{"compound": "Zn₅S₄Te (100) surface", "space_group": "I4̄", "system": "4.3 Å thick film", "method": "MACE-MPA-0 (machine-learned potential)", "specific surface energy [J/m^2]": 0.6}
{"compound": "TlScGeBr₆ (112̄0) surface", "space_group": "P312", "system": "14.0 Å thick film", "method": "r²SCAN+D3(BJ)-ATM+SOC", "remark": "doubtful: it includes the strain energy of another functional's geometry", "specific surface energy [J/m^2]": 0.2}